B3LYP-D4/C-PCM predicts that the aqueous cleavage of the Ge-Si bond of Ge(OH)-Si at a corner of a ten-atom cage cut from silicon and capped with H, as on a (111) face, with Si elsewhere (a cluster model of SiGe) by OH⁻ (3 added explicit waters, c(etchant) = 1 mol/L, along the associative path) (remark: this method missed its lab check; ωB97M-V's barriers for Ge and SiGe are far above those from measured etch rates) has a Gibbs energy rise at 25 °C (between the two points that set ωB97M-V's barrier) of 99.0 kJ/mol.
B3LYP-D4/C-PCM predicts that Si–N bond cleavage by H3PO4 together with H3O⁺ in the silicon nitride cluster model Si(NH2)F2-N(SiH3)2 in aqueous solution (associative mechanism, 3 additional explicit waters, preformed etchant complex at 1 mol/L) (remark: this method missed its lab check; probably overstates the barrier, as another protonated group would leave first; ωB97M-V's Si-N barriers are far below those from measured etch rates) has a Gibbs energy rise at 25 °C (between the two points that set ωB97M-V's barrier) of 29.4 kJ/mol.
B3LYP-D4/C-PCM predicts that the Zr-O bond scission of ZrF3-OSi(OH)3 by water in aqueous solution, as a cluster model of Zr silicate (hydrolysis pathway, in pure water, 3 extra water molecules treated explicitly) (remark: this method missed its lab check; the metal has fewer neighbors than in many solids, so may react far more easily than its film; the metal may hold too few waters; ωB97M-V's barriers on metals are below measured ones; forms with a further bridge, which can be much lower, were left out) has a Gibbs energy rise at 25 °C (between the two points that set ωB97M-V's barrier) of 68.8 kJ/mol.
B3LYP-D4/C-PCM predicts that aqueous OH⁻ attack on the Si-H bond of Si(SiH3)(OH)2-H, a cluster model of silicon, in the presence of N(CH3)4⁺ (associative mechanism, 3 additional explicit waters, preformed etchant complex at 1 mol/L) (remark: this method missed its lab check) has a Gibbs energy rise at 25 °C (between the two points that set ωB97M-V's barrier) of 68.0 kJ/mol.